DFT results

Sc2FeRh5B2 [P4/mbm] by r2SCAN -> formation energy -0.8 eV/atom
MgCoGe2O6 [P21/c] by r2SCAN+U -> electron effective mass 0.39 m_e
C12H12HoNaO12 [C2221] by r2SCAN+rVV10 -> nearest neighbours (H–O) 0.97 Å, nearest neighbours (H–C) 1.08 Å, nearest neighbours (C–O) 1.25 Å, nearest neighbours (C–C) 1.38 Å, nearest neighbours (Ho–O) 2.26 Å, nearest neighbours (Na–O) 2.31 Å
C4H16Cl2CuN4O8 [P-1] by r2SCAN+rVV10 -> elastic constant (C11) 30.0 GPa, elastic constant (C12) 13.2 GPa, elastic constant (C13) 12.8 GPa, elastic constant (C22) 29.8 GPa, elastic constant (C23) 12.7 GPa, elastic constant (C33) 25.4 GPa